Computed values

triclinic KSrCeBiO₆ [P1̄] was studied in r²SCAN, where its atomic volume equals 15.4 Å3/atom.

Within r²SCAN, trigonal Ag₁₈CoN₆Se₅O₁₈ [P3] is found to have a ρ of 6.56 g/cm³, an energy relative to the most stable decomposition products of 369 meV/atom and an atomisation energy per atom of 3.18 eV per atom.